First-principles data

When CHOH(ads) → COH(ads) + H(ads) on NiAl(110) with mixed Al/Ni termination is calculated with RPBE//rev-vdW-DF2 (remark: not checked against measurements), the ΔEr (each adsorbed species calculated separately) is -0.10 eV. When the reaction Ru(CH2CHCH2)2(cod)* → Ru(CH2CHCH2)(CH2CCH2)(cod)* + H* on Ru(0001) (cod: 1,5-cyclooctadiene) is calculated with r2SCAN+rVV10//rev-vdW-DF2 (remark: this method puts whole depositions too far uphill; a bond is so stretched that an adsorbate may be little more than its pieces), the ΔEr (each adsorbed species calculated separately) is -2.43 eV. When the reaction AlH2(iPr-amd)* → AlH2* + iPr-amd* on Cu(111) (iPr-amd: N,N'-diisopropylacetamidinate) is calculated with r2SCAN+rVV10//rev-vdW-DF2 (remark: this method puts whole depositions too far uphill), the ΔEr (each adsorbed species calculated separately) is 1.24 eV. When the reaction Cl* + H* → HCl(g) (recombinative desorption) at the two atoms of one dimer (Si-Cl and Si-H) on Si(001)-2×1 with H background coverage around the reaction site and one P atom just beneath that site (lateral cell area of 2.36 nm²) is calculated with r2SCAN+rVV10 (remark: not checked against measurements), the ΔE to the non-interacting products (reaction energy) is 2.17 eV, the reaction energy ΔE before by-product desorption, products adsorbed is 1.97 eV and the E_des (product) is 0.19 eV. When the surface reaction CH3C(CH2)NC(CH2)N_ads → CH3CCH2_ads + CH2C(N)N_ads at the Ni/Si-terminated (111) surface of NiSi is calculated with RPBE//rev-vdW-DF2 (remark: not checked against measurements), the ΔEr (each adsorbed species calculated separately) is -0.83 eV. We ran RPBE//rev-vdW-DF2 on the reaction MoCp2Cl2* + H* → MoCp2Cl* + HCl* on Mo(110) (remark: this method puts whole depositions too far uphill) and found that its ΔEr (each adsorbed species calculated separately) is -0.28 eV. When the step Ta(CH3)I4* + H* → TaI4* + CH4* on Al3Ta(110) with Al termination is calculated with rev-vdW-DF2 (remark: this method puts whole depositions too far uphill), the ΔEr (each adsorbed species calculated separately) is -1.55 eV. When the elementary step MoO(NH)Cl* + H* → MoO(NH)* + HCl* on β-Mo2N(001) with mixed Mo/N termination is calculated with rev-vdW-DF2 (remark: this method puts whole depositions too far uphill), the ΔEr (each adsorbed species calculated separately) is 1.54 eV. When the reaction Ru(tmm)(CO)3 → Ru(tmm)(CO)2* + CO (Ru(tmm)(CO)3 = tricarbonyl(trimethylenemethane)ruthenium) at a full inhibitor layer of trichloro(propyl)silane (bound by Si(nPr)Cl3 + H* → SiC3H7Cl2* + HCl; 2.6 per nm²), less one molecule per cell, on NH2/NH-terminated amorphous Si3N4 (4.3 NH2/nm², 4.3 NH/nm²) (slab cell with a surface area of 1.16 nm²) is calculated with r2SCAN+rVV10 (remark: not checked against measurements; its edge-sharing tetrahedra may be unusually reactive; one patch of a glass that a learned potential made; the slab has a lower form), the ΔE_rxn (separated reactants → adsorbed products) is 1.37 eV and the overall reaction energy, separated reactants to separated products is 1.50 eV. We ran optB88-vdW//r2SCAN+rVV10 on the reaction Ru(dmbd)(CO)3 → Ru(dmbd)(CO)2* + CO (Ru(dmbd)(CO)3 = tricarbonyl(2,3-dimethylbutadiene)ruthenium) at a full inhibitor layer of acetic acid (bound by AcOH + OH* → C2H3O2* + H2O; 0.7 per nm²) on methylated amorphous SiO2 (a model of SiOCH), with 2.8 Si-CH3 and 1.4 OH per nm² (1.45 nm² cell) (remark: not checked against measurements; one patch of a glass that a learned potential made; the slab may have a lower form) and found that its ΔE_rxn (separated reactants → adsorbed products) is 0.69 eV and its overall reaction energy, separated reactants to separated products is 1.01 eV. When the reaction Hf(NEtMe)4 → HfC12H32N4(H)* (in which the surface's O-H bond parts, with what it took from the surface in brackets; Hf(NEtMe)4 = tetrakis(ethylmethylamido)hafnium) at a full inhibitor layer of bis(dimethylamino)dimethylsilane (bound by SiMe2(NMe2)2 + H* → SiC4H12N* + C2H7N; 1.7 per nm²) on OH-terminated amorphous HfO2 (6.7 OH nm⁻²) (slab cell with a surface area of 1.19 nm²) is calculated with HSE06-D3(BJ)//r2SCAN+rVV10 (remark: not checked against measurements; a product has no bond to the surface, and might desorb; one patch of a glass that a learned potential made), the ΔE_rxn (separated reactants → adsorbed products) is -0.77 eV. We ran PBE0-D3(BJ) on r2SCAN+rVV10 geometries on the reaction Ti-O + H2O → Ti-OH + H-O of one molecule with one Ti-O bond in amorphous TiSi2O6 network (single typical site, bond length 1.79 Å, target Ti coordination: 4 O, leaving O coordination: 1 Si and 1 Ti, angle to the bond at O: 165°) (remark: the same calculation in r2SCAN+rVV10 missed its lab check on reaction energies; a learned potential made the glass; other bonds change too; the search is unsure in glasses with a metal; the attacked bond doesn't fully break; counted from a lower form of the glass) and found that its overall reaction energy from the free gas molecule and guest-free glass to the product (negative if downhill) is 0.20 eV. We ran RPBE//rev-vdW-DF2 on the reaction Al(CH3)2Cl* → Al(CH3)2* + Cl* on Al/Ir-terminated IrAl(110) (remark: this method puts whole depositions too far uphill) and found that its ΔEr (each adsorbed species calculated separately) is 0.30 eV. When cleavage of hydrogen from surface-bound COH, with CO and H both staying adsorbed, on C54-TiSi2(111) terminated by silicon is calculated with r2SCAN+rVV10//rev-vdW-DF2 (remark: not checked against measurements), the ΔEr (each adsorbed species calculated separately) is -1.13 eV. We ran r2SCAN+rVV10//rev-vdW-DF2 on the reaction Ti(CH3CH(CH3)O)2* → Ti(CH3CH(CH3)O)(CH3C(CH3)O)* + H* on Al-terminated γ-TiAl(110) (remark: this method puts whole depositions too far uphill; the energy of spin polarization is rev-vdW-DF2's; the slab's lower magnetic state isn't used) and found that its ΔEr (each adsorbed species calculated separately) is 0.23 eV. We ran RPBE//rev-vdW-DF2 on the reaction CH* → C* + H* on Si-terminated Mo3Si(110) (remark: not checked against measurements) and found that its ΔEr (each adsorbed species calculated separately) is 1.14 eV. We ran optB88-vdW//rev-vdW-DF2 on O–Si bond scission of SiO* to O* + Si* over the Si termination of tetragonal MoSi2(112) (remark: not checked against measurements; the surface itself rearranges) and found that its ΔEr (each adsorbed species calculated separately) is 0.05 eV. When the reaction CHNH2* → NH2* + CH* on Si-terminated TiSi(210) (axes b < c < a) is calculated with RPBE//rev-vdW-DF2 (remark: not checked against measurements), the ΔEr (each adsorbed species calculated separately) is -0.16 eV. When the reaction SiH2(g) → SiH2* (addition to dangling bonds; the Si atom bridges the two sites) at the two atoms of one dimer (bare Ge and bare Ge) on otherwise Cl-covered Si(001) with a (2×1) reconstruction (lateral cell area of 2.36 nm²) is calculated with ωB97M-V//r2SCAN+rVV10 (remark: not checked against measurements; a structure isn't fully relaxed), the reaction energy with the separated reactants as the zero of energy, to the product is -3.21 eV. We ran PBE0-D3(BJ) on r2SCAN+rVV10 geometries on the reaction Si-O + H2O → Si-OH + H-O of one molecule with one Si-O bond in amorphous Na2Si2O5 network (at one 1.57 Å bond of the attacked SiO4 unit, selected for low transition-state energy, the leaving O bound to 1 Si and 3 Na at 92°, 100° and 147° from the bond) (remark: the same calculation in r2SCAN+rVV10 missed its lab check on reaction energies; a learned potential made the glass; other bonds change too; the search is unsure in glasses with a metal; the attacked bond doesn't fully break) and found that its overall reaction energy from the free gas molecule and guest-free glass to the product (negative if downhill) is -0.76 eV. When the step NbCl2* + H* → NbCl* + HCl* on NbSi2(10-12) with Si termination is calculated with optB88-vdW//rev-vdW-DF2 (remark: this method puts whole depositions too far uphill; the surface itself rearranges), the ΔEr (each adsorbed species calculated separately) is 1.53 eV. When the reaction C2H2* → 2 CH* on Pt(111) is calculated with r2SCAN+rVV10//rev-vdW-DF2 (remark: not checked against measurements), the ΔEr (each adsorbed species calculated separately) is -0.79 eV. We ran optB88-vdW//rev-vdW-DF2 on Ru(cyclo[CCHCHCHCHCH])* → Ru* + cyclo[CCHCHCHCHCH]* on Al-terminated RuAl(100) (remark: this method puts whole depositions too far uphill) and found that its ΔEr (each adsorbed species calculated separately) is 0.59 eV. When H2(a) → 2 H(a) on IrSi(011) (Si termination, b < a < c) is calculated with RPBE//rev-vdW-DF2 (remark: not checked against measurements), the ΔEr (each adsorbed species calculated separately) is -0.48 eV.